First-principles data

r2SCAN predicts that CoGa₃ in contact with 4H-SiC(0001) has an interfacial energy σ of 1.70 J m⁻².
r2SCAN predicts that Sn in contact with ZnSe(110) has an interfacial energy σ of 0.55 J m⁻².